Calculated properties

[DD-RSH-CAM] BiSbTe₃ (No. 10), palladium substituting for bismuth (Pd_Bi), an ordered alloy (remark: this method missed its lab check): most positive thermodynamically stable charge state = 0.00 e
[r2SCAN-D4//ωB97X-D3(BJ)] reactant-side complex (gas-phase oxidative addition, Mo(C₆H₆)(CO)₂ + CH₃CH₂I → Mo(C₂H₅)(C₆H₆)I(CO)₂), singlet (remark: not checked against measurements): ΔH_298 with respect to the isolated reactants = -110.8 kJ/mol
[HSE06 on r2SCAN+rVV10 geometries] γ-polytype InSe (R3m) where As occupies 6.25% of the Se sites, dopant density 1.1 × 10²¹ cm⁻³, bulk layered crystal, periodic array of neutral dopants, site beside 3 In (in its layer's lower half, along z), at the undoped r2SCAN+rVV10 lattice, site symmetry 3m, no spin-orbit coupling (remark: this method missed its lab check; another form is close in energy, and other methods may prefer it; the mass is rough, as the band is strongly mixed): hole Drude effective mass = 0.646 m0, bare plasma energy = 1.51 eV
[rev-vdW-DF2] surface reaction NiCl₂(ads) + Al(ads) → AlCl(ads) + NiCl(ads) on Ni(111) (remark: this method puts whole depositions too far uphill): ΔEr (each adsorbed species calculated separately) = -0.39 eV